Computed values

Formula, Case, Theory, Remark, Diagonal component of the surface stress tensor along the 7.33 Å cell edge (tension positive) [N/m], Surface stress perpendicular to the 7.33 Å cell edge (tensile positive) [N/m], abs. shear surface stress (along the 7.33 Å cell axis) [N/m]
"freestanding ZrO2 membrane with (111) faces and 5 cation layers, derived from the monoclinic P21/c polymorph", "pristine surface, (1×2) cell", r2SCAN+rVV10, not checked against measurements, 4.41, 1.79, 1.36